First-principles data

Within r2SCAN, the (100) D022 Ni₃Mo surface (3.5 Å thick layer) is found to have a surface energy of 2.81 J/m2.
the (010) Zr₆C₅O surface in C2/m, no. 12 (4.9 Å thick layer) was studied in r2SCAN, where its surface energy equals 3.96 J/m2.
Within HSE06, the (110) surface of Ru-Ni-Al compound RuNi₄Al₅ in P4/mmm, no. 123 (8.2 Å thick layer) (remark: doubtful: it includes the strain energy of another functional's geometry) is found to have a surface energy of 1.89 J/m2.
Within r2SCAN, the (010) surface of Pd₃Te₂ (palladium telluride) in Ibam, no. 72 (5.5 Å thick layer) is found to have a surface energy of 0.47 J/m2.